DFT results

LAK on r2SCAN geometries predicts that an O atom (neighbours Ga at 1.85 Å (which has 4 O), Zn at 1.87 Å (3 O), In at 2.27 Å (6 O), In at 2.39 Å (6 O); 3.02 Å from the defect) at an O vacancy (charge 0; the missing O was bonded to 2 Ga and 1 Zn; nearest metals Ga at 1.6 Å, Ga at 1.6 Å, Zn at 2.0 Å, Zn at 3.8 Å and In at 3.8 Å) in InGaZnO4 in the amorphous phase (remark: such values missed their lab check; a learned potential made the glass) has a C_Q (e²qQ/h) of ¹⁷O of 2.98 MHz and a ηQ of 0.34.

transition-state theory on r2SCAN+rVV10 predicts that the reaction OH* + CF3COOH → O2CCF3* + H2O on amorphous SiO2 with 4.1 OH per nm² (1.45 nm² cell, gas at 10 Pa) (remark: this method missed its lab check on sticking probabilities; one patch of a glass that a learned potential made; the slab has a lower form) has an Ea(from adsorbed state, 250 °C) in the Arrhenius rate law of 1.04 eV, a log₁₀ of the Arrhenius prefactor for the surface reaction starting from the adsorbed state, in s⁻¹, at 250 °C of 11.6, a log10 of the surface reaction rate constant relative to the adsorbed state, k in s⁻¹, T = 250 °C of 1.5, a base-10 logarithm of the reverse rate coefficient in s⁻¹ at 250 °C of 5.3 and a log10 of the reactive uptake coefficient at 250 °C of -7.4.